DFT results

Zn2Te3O8 [C2/c], temperature: 300, mass of: Zn, mass: 24.3 / Boltzmann equation in r2SCAN, with Zn's mass set to 24.3 / share of the lattice thermal conductivity that is tunnelling between modes at 300 K by the Boltzmann equation in r2SCAN, with one element's mass changed 23.95 % / share of the heat-carrying phonons' scattering that is by four-phonon collisions at 300 K by the Boltzmann equation in r2SCAN, with one element's mass changed 14.9 % / free path beyond which half of the heat is carried at 300 K by the Boltzmann equation in r2SCAN, with one element's mass changed 13.8 nm / lattice thermal conductivity along a at 300 K by the Boltzmann equation in r2SCAN, with one element's mass changed 2.19 W/(m K) / lattice thermal conductivity along b at 300 K by the Boltzmann equation in r2SCAN, with one element's mass changed 1.84 W/(m K) / lattice thermal conductivity along c at 300 K by the Boltzmann equation in r2SCAN, with one element's mass changed 2.28 W/(m K)